DFT results

At the r²SCAN level, an O atom (bonded to 4 Zn; 3.55 Å from the defect) at interstitial H (charge +1; as a hydroxyl; nearest metals Zn at 2.5 Å, Ga at 2.5 Å, Zn at 2.5 Å, Zn at 2.6 Å and Zn at 2.7 Å) in amorphous Ga-Zn oxide (Ga:Zn = 1:5) (remark: not checked against measurements; a learned potential made the glass; without the cell's charged background, about 0.2 eV higher per unit of positive charge; with the core hole its sign may differ) shows an initial-state oxygen 1s core-electron binding energy minus its mean value in the film without defects of -0.08 eV and an initial-state chemical shift of the O 1s XPS binding energy from the same atom's defect-free value of 0.12 eV.